Simulation summary

Within HSE06, interstitial Ru in monoclinic HfO2 (space group P21/c) (net spin 0 μB at charge 0 and 1 μB at charge -1, in a metastable form at charge -1) (remark: one charge is never the lowest (negative U); the host also self-traps holes; such energies were too low in their lab check) is found to have a photon energy of vertical emission on hole capture at charge -1, if radiative of 4.87 eV.